oxygen vacancy with 2 incorporated fluorine atoms near the interface of amorphous Al2O3 on amorphous InGaZnO4, at a depth of 2.0 Å in amorphous Al2O3 from interface 1
functional: HISS
remark: one site in one model; a lower structure may be missing; not checked against measurements
binding energy of 2 F relative to free atoms (positive = bound), with the Fermi level at the valence band maximum of amorphous InGaZnO4: 3.56 eV
energy released on binding 2 free F atoms, for EF at mid-gap of amorphous InGaZnO4: 7.11 eV
total energy gain from adding 2 free F atoms, with the Fermi level at the bottom of the conduction band of amorphous InGaZnO4: 10.67 eV

O vacancy with added 2 F near the interface of orthorhombic Hf0.5Zr0.5O2(100) on amorphous SiO2, in orthorhombic Hf0.5Zr0.5O2, 0.7 Å from interface 1
functional: HSE06
remark: one site in one model; not checked against measurements
EB (positive = exothermic binding) from 2 atomic F, same charge 0 on both sides of the reaction: 11.43 eV
binding energy (positive if bound) relative to 2 free F atoms (Fermi level at the VBM of orthorhombic Hf0.5Zr0.5O2): 2.12 eV
binding energy (positive if bound) relative to 2 free F atoms (Fermi level at mid-gap of orthorhombic Hf0.5Zr0.5O2): 7.69 eV
binding energy (positive if bound) relative to 2 free F atoms (Fermi level at the CBM of orthorhombic Hf0.5Zr0.5O2): 11.43 eV

regular C-C bond with added 2 F near the interface of SiO2 on the polar faces of 4H-SiC (model 4), Si-face (0001) 4H-SiC under study at interface 1 with SiO2, defect depth 1.1 Å in the 4H-SiC
functional: r2SCAN
remark: one site in one model; the passivant doesn't stay bonded at the defect; the defect moves or rebonds away from this site; not checked against measurements
EB (positive = exothermic binding) from 2 atomic F, same charge -1 on both sides of the reaction: 7.42 eV

an O vacancy with added 2 F near the interface of amorphous SiO2 on amorphous InGaZnO4, 0.7 Å into the amorphous InGaZnO4 from interface 2
functional: r2SCAN
remark: one site in one model; a lower structure may be missing; not checked against measurements
binding energy of 2 F relative to free atoms (positive = bound), with the Fermi level at the valence band maximum of amorphous InGaZnO4: 6.24 eV
energy released on binding 2 free F atoms, for EF at mid-gap of amorphous InGaZnO4: 7.75 eV
total energy gain from adding 2 free F atoms, with the Fermi level at the bottom of the conduction band of amorphous InGaZnO4: 9.26 eV

O vacancy with added 2 F near the interface of Al2O3 on GaN(0001), Al2O3/GaN interface #1 (Ga-polar, (0001)), 0.8 Å on the amorphous Al2O3 side
functional: r2SCAN
remark: one site in one model; a lower structure may be missing; not checked against measurements
binding energy (positive if bound) relative to 2 free F atoms (Fermi level at the VBM of GaN): 8.03 eV
binding energy (positive if bound) relative to 2 free F atoms (Fermi level at mid-gap of GaN): 10.40 eV

oxygen vacancy with 2 incorporated fluorine atoms near the interface of amorphous HfO2 on amorphous InGaZn4O7, at a depth of 0.2 Å in amorphous HfO2 from interface 1
functional: HSE06
remark: one site in one model; not checked against measurements
EB (positive = exothermic binding) from 2 atomic F, same charge 0 on both sides of the reaction: 11.34 eV

V_O + 2F near the interface of a-Al2O3 on bixbyite In2O3(001), at a depth of 0.1 Å in amorphous Al2O3 from interface 1
functional: HISS
remark: one site in one model; a nearby site is lower; a lower state of another sort isn't counted; a lower structure may be missing; not checked against measurements
binding energy (positive if bound) relative to 2 free F atoms (Fermi level at the VBM of bixbyite In2O3): 3.37 eV
binding energy (positive if bound) relative to 2 free F atoms (Fermi level at mid-gap of bixbyite In2O3): 6.92 eV

oxygen vacancy with 2 incorporated fluorine atoms near the interface of amorphous HfO2 on amorphous In3GaZn2O8, at a depth of 0.5 Å in amorphous In3GaZn2O8 from interface 2
functional: r2SCAN
remark: one site in one model; not checked against measurements
EB (positive = exothermic binding) from 2 atomic F, same charge 0 on both sides of the reaction: 10.64 eV